First-principles data

Compound & Case & Functional & Remark & Result \\
\hline
(111)-oriented silicon in which every top surface atom carries one H atom & etch step (*Si)3Si(OH) + H2O2(g) → (*Si)2Si(OH)2 + *Si(OH) (H2O2 breaking the Si-Si back bond), 1.15 nm² cell & r2SCAN+rVV10 & - & ZPE correction to ΔE$_{rxn}$ (product relative to separated reactants) 0.07 eV \\
La$_{2}$Si$_{2}$O$_{7}$ (amorphous) & reaction Si-O + HBr → Si-Br + H-O of one molecule with one Si-O bond, at one 1.61 Å bond picked for a low transition state, with the attacked Si bonded to 4 O, and the leaving O to 1 Si and 2 La at angles of 97° and 113° to the bond & r2SCAN+rVV10 & a learned potential made the glass; other bonds change too; the molecule splits at another bond first; the attacked bond doesn't fully break & ZPE correction to the reaction energy (from the gas-phase molecule and pristine glass) 0.16 eV \\
monolayer WSe$_{2}$ sheet & etch step O3(g) → O (on 1 Se) + O2 (near the surface, with no covalent bond to it) (O3 breaking its O-O bond), 1.51 nm² cell & r2SCAN+rVV10 & its electronic state is in doubt & ZPVE correction to ΔE$_{rxn}$ (product relative to separated reactants) 0.01 eV \\
amorphous Zn2SiO4 & reaction Zn-O + HF → Zn-F + H-O of one molecule with one Zn-O bond, at one 1.95 Å bond picked as typical, with the attacked Zn bonded to 4 O, and the leaving O to 1 Si and 2 Zn at angles of 109° and 135° to the bond & r2SCAN+rVV10 & a learned potential made the glass; other bonds change too; the attacked bond doesn't fully break & ZPE correction to the reaction energy (from the gas-phase molecule and pristine glass) 0.11 eV \\
β-Ga$_{2}$O$_{3}$(010) surface without terminating groups & etch step (*F)(*O)2(*OH)GaF2 → the surface without it + GaF3(g) (GaF3 leaving; once the site has reacted with 3 HF), 1.37 nm² cell & r2SCAN+rVV10 & other bonds change too; the surface is metastable, as it has a lower form & zero-point correction to the reaction energy to the separated products 0.00 eV \\
CaMgSi$_{2}$O$_{6}$ (amorphous) & reaction Mg-O + HF → Mg-F + H-O of one molecule with one Mg-O bond, at one 1.92 Å bond picked as typical, with the attacked Mg bonded to 4 O, and the leaving O to 1 Si, 1 Mg and 1 Ca at angles of 128° and 133° to the bond & r2SCAN+rVV10 & a learned potential made the glass; other bonds change too; the molecule falls apart with no barrier; the attacked bond doesn't fully break & ZPE correction to the reaction energy (from the gas-phase molecule and pristine glass) 0.12 eV \\
amorphous Si$_{3}$N$_{4}$ surface terminated with 4.3 NH$_{2}$ and 4.3 NH per nm² & etch step (*N)2SiF2 + HF(g) → (*N)SiF3 + *NH (HF breaking the Si-N back bond, with a neighbouring group of the surface as the proton's relay; once the site has reacted with 1 HF), at the Si that starts bonded to F at 1.59, F at 1.61, N at 1.73 and N at 1.75 Å, whose 1.73 Å bond breaks, 1.16 nm² cell & r2SCAN+rVV10 & its edge-sharing tetrahedra may be unusually reactive; one patch of a glass that a learned potential made; one site of one small amorphous model; the surface is metastable, as it has a lower form & ZPE correction to ΔE$_{rxn}$ (product relative to separated reactants) 0.13 eV \\
bare Cu2O(111) & reaction AlMe3 → AlMe2* + Me* (dissociative adsorption), 1.24 nm² cell & r2SCAN+rVV10 & the reference surface relaxed to a lower form & ZPVE correction to the reaction energy from separated reactants to the product -0.01 eV \\
4H-SiC(0001):H & reaction SiH4(g) + H* → SiH3* + H2(g) (exchange with a surface group; the molecule's Si atom gives one of its own H atoms to the leaving group, and takes the surface's) at a surface Si atom, 0.98 nm² cell & r2SCAN+rVV10 & the path's product lies well above the lowest & difference in zero-point energy between the separated products and the separated reactants (products minus reactants) -0.16 eV \\
pristine Ni(100) surface & etch step XeF2(g) → F (on 2 Ni) + XeF (on 2 Ni) (XeF2 breaking its Xe-F bond), 0.96 nm² cell & r2SCAN+rVV10 & - & ZPVE correction to ΔE$_{rxn}$ (product relative to separated reactants) -0.01 eV \\
MgSiO$_{3}$ (amorphous) & reaction Si-O + H2 → Si-H + H-O of one molecule with one Si-O bond, at one 1.68 Å bond picked as typical, with the attacked Si bonded to 4 O, and the leaving O to 2 Si and 1 Mg at angles of 90° and 154° to the bond & r2SCAN+rVV10 & a learned potential made the glass; other bonds change too & ZPE correction to the reaction energy (from the gas-phase molecule and pristine glass) 0.28 eV \\
Ta(110) with a terrace F coverage of 3.3 nm⁻² & etch step *TaF2 + *F → TaF3(g) (the Ta is an adatom, and takes F from the terrace), 1.23 nm² cell & r2SCAN+rVV10 & a structure isn't fully relaxed & zero-point correction to the reaction energy to the separated products -0.03 eV \\